First-principles data

We ran rev-vdW-DF2 on 1T''-vanadium(IV) telluride and found that its formation enthalpy is -0.33 eV atom⁻¹.
We ran DFT-r2SCAN on W3Mo3Cr2N8 (No. 156) and found that its formation enthalpy is -0.41 eV atom⁻¹.